First-principles data

bare Ru(0001), surface Ru atom (bonded to 9 Ru, and to Cl of the adsorbate; level with the adsorbate-free surface's top heavy atom; one of 2 alike) beside intact adsorbed PCl3, coverage 0.99 per nm² by r2SCAN on r2SCAN+rVV10 geometries (remark: at best metastable, as a reacted form is lower) -> Bader charge on Ru in the ground state 0.08 e, net Bader charge of the core-ionized ruthenium atom, core-hole charge included -0.20 e